DFT results

| crystal | system | theory | remark | Voronoi volume VV of solute Al [Å^3] |
|---|---|---|---|---|
| Al substituting for Si at the coincidence interface of tetragonal WSi2(110) with Ti-terminated TiN(111) | most stable site, one solute atom per 0.71 nm², matched at 4:9 surface cells, rotated by 0.2°, TiN strained by 1.2% and 0.4% | DFT-r2SCAN | an idealized interface, with no sites tried inside the TiN | 14.6 |